Simulation summary

Cl diffusion along the Σ3 (111)[1-10] symmetric tilt grain boundary in fcc Cu was studied in RPBE (remark: the same calculation in r2SCAN missed its lab check), where its relative energy of substitutional Cl, referenced to the most stable Cl state there equals 0.00 eV and its energy of the Cl–vacancy complex on Cu sites above the most stable Cl configuration there equals 0.21 eV.

Cl diffusion along the coincident-site Cu(111)/Al₂O₃(0001) heterointerface (Al-terminated α-Al₂O₃) (13:4 supercell match, relative rotation 13.9°, with the strain (-4.2% and -4.2%) applied to Al₂O₃) was studied in DFT (r2SCAN) (remark: this method missed its lab check; an idealized interface; the cell's two interfaces act on each other across the thin layer), where its relative energy of substitutional Cl, referenced to the most stable Cl state there equals 0.27 eV.

Cl diffusion along the coincidence-site-lattice interface between Cu(111) and N-terminated WC-structured TaN(0001) (4:3 supercell match, relative rotation 30°, with the strain (-0.6% and -0.6%) applied to TaN) was studied in RPBE (remark: the same calculation in r2SCAN missed its lab check; an idealized interface), where its relative energy of substitutional Cl, referenced to the most stable Cl state there equals 0.10 eV and its energy of the Cl–vacancy complex on Cu sites above the most stable Cl configuration there equals 0.00 eV.